First-principles data

Calculations on monoclinic P21/c HfO2 with 3.12% cation-site Ba doping and 1.56% of O sites vacant for charge compensation (epitaxially strained to the (001) plane of the polar phase at 0% biaxial strain, in its own lowest-energy orientation, single Hf31BaO63 SQS) with r2SCAN+rVV10 (remark: not checked against measurements) yield a ΔE relative to the polar Pca2_1 film of -24.3 meV per formula unit.

With DFT (LDA), we obtain for Sc-doped tetragonal (P42/nmc) Hf0.5Zr0.5O2 with Sc on 6.25% of cation sites and compensating vacancies on 1.56% of O sites (epitaxially strained to the (001) plane of the polar phase at -2% biaxial strain, in its own lowest-energy orientation, single Hf15Zr15Sc2O63 SQS) (remark: the same calculation in r2SCAN+rVV10 missed its lab check) a ΔE relative to the polar Pca2_1 film of 4.6 meV per formula unit.

Calculations on antipolar orthorhombic (Pbca) Hf0.5Zr0.5O2 with Ge on 6.25% of the cation sites (clamped to the polar phase's (111) plane at -1% biaxial strain, in its own lowest orientation, one quasi-random Hf15Zr15Ge2O64 cell) with DFT (LDA) (remark: not checked against measurements) yield a ΔE relative to the polar Pca2_1 film of -6.2 meV per formula unit.

Calculations on Pca2₁ ZrO2 with 6.25% Gd on cation sites, compensated by vacancies on 1.56% of O sites (epitaxially strained to the (111) plane of the polar phase at +1% biaxial strain, in its own lowest-energy orientation, single Zr30Gd2O63 SQS) with DFT (LDA) (remark: not checked against measurements) yield a ΔE relative to the polar Pca2_1 film of 0.0 meV per formula unit.